{"compound": "MoTaS2Se2", "system": "I_S defect (next to 2 Mo and 1 Ta) in a sheet, on 1 of 12 sublattice sites", "method": "DFT-HSE06", "substitution energy [eV]": 0.32}
{"compound": "Co3Si", "system": "(100) slab, thickness of about 8 Å, with substitution of the outermost Co by Fe", "method": "DFT-PBEsol", "remark": "doubtful: the cells may differ in a second way, such as a distortion that only some of them made, so their differences needn't come from the stated change", "largest spin moment on one atom [μB]": 2.473}